When C8H6I4 (P-1) (at a pressure of 4.5 GPa) is calculated with HSE06+D3(BJ), the electron effective mass m* is 2.09 mₑ.
When GeClI (Pnma) (keeping the SnClI lattice) is calculated with DFT-LDA, the electron effective mass m* is 0.46 mₑ.
We ran revTPSS on Cd4S2SeTe (P-4m2) and found that its electron effective mass m* is 0.09 mₑ.
When AgGaTe2 (silver gallium telluride) (I-42d) (biaxially strained by +1% in the (001) plane) is calculated with DFT (PBEsol) (remark: doubtful: the gap is so narrow that the bands may be inverted), the electron effective mass m* is 0.04 mₑ.
When K3BiAs6Se12 (P-3) (ε = +2% along [1-100], all other strain components zero) is calculated with DFT (PBEsol), the electron effective mass m* is 0.29 mₑ.
When Au2CdGeS3Se (Cm) is calculated with SCAN, the electron effective mass m* is 0.31 mₑ.
When Rb2I3BrF2 (I4mm) is calculated with r2SCAN+D3(BJ), the electron effective mass m* is 0.40 mₑ.
When Na2TeCl4Br2 (I4/mmm) is calculated with OFR2, the electron effective mass m* is 0.45 mₑ.
When C16H22Se8 (P-1) is calculated with PBEsol+D3(BJ) (remark: doubtful: the gap is so narrow that the bands may be inverted), the electron effective mass m* is 0.72 mₑ.
We ran DFT (PBEsol) on Sc2VAsO8 (I-4) (-1% uniaxial strain along [001]) and found that its electron effective mass m* is 3.38 mₑ.
We ran PBEsol+D3 on Ag2ZnSiS4 (Pc) (at 6 GPa) and found that its electron effective mass m* is 0.21 mₑ.
We ran r2SCAN+rVV10 on ordered W0.5Mo0.5Te2 (Amm2) (remark: doubtful) and found that its electron effective mass m* is 0.53 mₑ.